Computed values

Task: estimate the CCSD(T) with measured sublimation enthalpies result for the reaction MoCp(CO)2(NO)(g) + 4 HCOOH(g) → Mo(s) + 11 CO(g) + 13/2 H2(g) + 1/2 N2(g).
Answer: enthalpy change of the reaction at 298 K 5.04 eV